When Ba(HO2)(H2O)8⁺ (aq) (capped square antiprismatic, singlet, ligand bound by 1 OH, protonated at coordinated O; ligand, in any protonation state: peroxide) is calculated with B3LYP-D4/C-PCM with no outer waters, the highest harmonic vibrational frequency is 3851 cm-1.

When [Ru(C3H2O4)3]³⁻ in aqueous solution (octahedral, doublet, ligand bound by 6 carboxyl O; ligand, in any protonation state: malonate) is calculated with B3LYP-D4/C-PCM with no outer waters, the highest harmonic vibrational frequency is 3166 cm-1.

We ran B3LYP-D4/C-PCM with no outer waters on aqueous [Co(C6H5N3)2(H2O)4]²⁺ (octahedral, quartet, ligand bound by 2 ring N, protonated at ring N ×2; ligand, in any protonation state: benzotriazole) and found that its highest harmonic vibrational frequency is 3829 cm-1.

We ran B3LYP-D4/C-PCM with no outer waters on Ru(C2HO4)(H2O)5⁺ (aq) (octahedral, singlet, ligand bound by 1 carboxyl O, protonated at carboxyl O; ligand, in any protonation state: oxalate) and found that its highest harmonic vibrational frequency is 3804 cm-1.

When aqueous [Hf(C2H3O2)2(OH)4]²⁻ (distorted pentagonal bipyramidal, singlet, ligand bound by 3 carboxyl O; ligand, in any protonation state: acetate) is calculated with B3LYP-D4/C-PCM with no outer waters, the highest harmonic vibrational frequency is 3847 cm-1.

When aqueous [Sn(C10H12N2O8)]²⁻ (roughly trigonal prismatic, singlet, ligand bound by 2 amine N and 4 carboxyl O; ligand, in any protonation state: ethylenediaminetetraacetate) is calculated with B3LYP-D4/C-PCM with no outer waters, the highest harmonic vibrational frequency is 3135 cm-1.